## monoclinic YLuO₃ (C2), (111̄)-oriented surface, terminated by O over YO, O and 2 Y, from the bulk band edges
DFT (r2SCAN) results
VBM depth below vacuum: 5.04 eV

## TlBi2Cl7 (P-1), (10-1) surface, ending in Cl over Cl and 3 Cl, from the bulk band edges
r²SCAN+rVV10 results
VBM depth below vacuum: 7.49 eV

## orthorhombic cesium triborate (CsB₃O₅) (P2₁2₁2₁), (011)-oriented surface, terminated by O over CsB, from the bulk band edges
hybrid DFT (HSE06) results
VBM depth below vacuum: 7.48 eV

## triclinic C₁₈H₁₂CuKN₂O₂ (P1̄), (010)-oriented surface, terminated by H over H (out of CH), half a layer of H, C, half a layer of C, C (out of C₂H), half a layer of C, half a layer of C, H, CH (out of C₂H), half a layer of C, H, N, half a layer of H, C (out of CH), H, 2 C, C and H, from the bulk band edges
hybrid DFT (HSE06) results
VBM depth below vacuum: 4.17 eV

## tetragonal IrSc₂O₆ (P4₂/mnm), (100)-oriented surface, terminated by O over 2 O, from the bulk band edges
hybrid DFT (HSE06) results
VBM depth below vacuum: 8.19 eV

## Ca2BN2H (Pnma), (001) surface, ending in Ca over N, from the bulk band edges
hybrid DFT (HSE06) results
VBM depth below vacuum: 5.56 eV

## α-strontium pyrovanadate (P1̄), (100)-oriented surface, terminated by 2 O over O, from the bulk band edges
DFT (r2SCAN) results
VBM depth below vacuum: 7.82 eV

## PtAsP (P213), (210) surface, ending in P over P and 2 Pt, from the bulk band edges
hybrid DFT (HSE06) results
VBM depth below vacuum: 5.51 eV

## alpha-gallium fluoride, (011̄2)-oriented surface, terminated by half a layer of F over F and Ga, from the bulk band edges
hybrid DFT (HSE06) results
VBM depth below vacuum: 13.32 eV

## orthorhombic lithium manganese phosphate (LiMnPO₄) (Cmcm), (001)-oriented surface, terminated by half a layer of Mn over O, from the bulk band edges
r²SCAN+U results
VBM depth below vacuum: 5.67 eV

## monoclinic strontium aluminate (SrAl₂O₄) (C2), (100)-oriented surface, terminated by Sr over 2 O, from the bulk band edges
DFT (r2SCAN) results
VBM depth below vacuum: 5.65 eV

## monoclinic Al₂GaP₃ (Cc), (101)-oriented surface, terminated by Al2GaP3 over Al2GaP3, from the bulk band edges
DFT (r2SCAN) results
VBM depth below vacuum: 5.83 eV

## monoclinic scandium(III) telluride (Sc₂Te₃) (P2₁/m), (101̄)-oriented surface, terminated by Te over Te and Sc, from the bulk band edges
r²SCAN+rVV10 results
VBM depth below vacuum: 5.13 eV

## AgCu2PSe4 (I-42m), (001) surface, ending in half a plane of Cu over 2 Se, from the bulk band edges
DFT (r2SCAN) results
VBM depth below vacuum: 4.81 eV

## orthorhombic tin telluride (SnTe) (Pnma), (001)-oriented surface, terminated by Sn over Te, from the bulk band edges
r²SCAN+rVV10 results
VBM depth below vacuum: 4.30 eV

## AgInAl4Te8 (C2), (100) surface, ending in Te (out of AlTe2) over AlTe (out of AlTe2) and Te, from the bulk band edges
r²SCAN+rVV10 results
VBM depth below vacuum: 5.51 eV

## orthorhombic RuCuF₇ (Imma), (101)-oriented surface, terminated by 2 F over 2 F and 2 F, from the bulk band edges
hybrid DFT (HSE06) results
VBM depth below vacuum: 10.51 eV

## tetragonal ordered AlAs₀.₅P₀.₅ (I4̄2d), (110)-oriented surface, terminated by Al₂AsP over Al₂AsP, from the bulk band edges
hybrid DFT (HSE06) results
VBM depth below vacuum: 5.99 eV

## calcite-type vanadium borate, (101̄4)-oriented surface, terminated by O over VBO, from the bulk band edges
r²SCAN+U results
VBM depth below vacuum: 5.85 eV

## monoclinic RuNiSrO₆ (C2), (111̄)-oriented surface, terminated by 0.5 O (out of 2 O) over 2 O and Ni, from the bulk band edges
hybrid DFT (HSE06) results
VBM depth below vacuum: 6.95 eV

## monoclinic Y₁₅LaO₂₄ (C2), (001)-oriented surface, terminated by YO₃ over 2 Y, from the bulk band edges
hybrid DFT (HSE06) results
VBM depth below vacuum: 5.90 eV

## rhombohedral lithium hexafluorobismuthate (LiBiF₆) (R3̄), (011̄2)-oriented surface, terminated by half a layer of F over 2 F and LiBi, from the bulk band edges
DFT (r2SCAN) results
VBM depth below vacuum: 11.12 eV

## monoclinic CsOH·3H₂O (P2₁/c), (100)-oriented surface, terminated by Cs over O, from the bulk band edges
hybrid DFT (HSE06) results
VBM depth below vacuum: 6.58 eV

## monoclinic CoSrF₅ (C2/c), (110)-oriented surface, terminated by F over F and F, from the bulk band edges
r²SCAN+U results
VBM depth below vacuum: 10.41 eV